Computed values

crystal  space group  system  functional  remark  result
GaAs  F-43m  Ga on As's site at the perfect screw dislocation, Burgers vector 1/2⟨110⟩, line along ⟨110⟩, core structure: glide set, reconstructed with a double period, one defect per 16.0 Å of line  dielectric-dependent r2SCAN hybrid on r2SCAN geometries  the same calculation in r2SCAN missed its lab check in Si  defect–dislocation interaction energy at EF = Eg/2 above the VBM, attraction counted as positive, charge 0 at the core and -1 in bulk 1.37 eV
cubic Rh  Fm-3m  nitrogen interstitial at an edge dislocation with Burgers vector b = 1/2⟨110⟩, b = 1/2⟨110⟩, ξ ∥ ⟨112⟩, (111) glide plane, defect repeated periodically every 9.3 Å along the line  RPBE on PBEsol geometries  the same calculation in r2SCAN missed its lab check in other metals  segregation energy to the dislocation, sign chosen so that positive means attraction 1.09 eV
Cu  Fm-3m  Pd on Cu's site at the 1/2⟨110⟩ 60° dislocation, Burgers vector 1/2⟨110⟩, line along ⟨110⟩, glide plane (111), one defect per 7.6 Å of line  r2SCAN on PBEsol geometries  this method missed its lab check  segregation energy to the dislocation, sign chosen so that positive means attraction 0.17 eV
cubic Mo  Im-3m  Zr replacing Mo at a ⟨100⟩ dislocation of edge character, ⟨100⟩(011) slip system, dislocation line along ⟨011⟩, one defect every 8.9 Å along the dislocation  PBEsol  the same calculation in r2SCAN missed its lab check in other metals  segregation energy to the dislocation, sign chosen so that positive means attraction 1.19 eV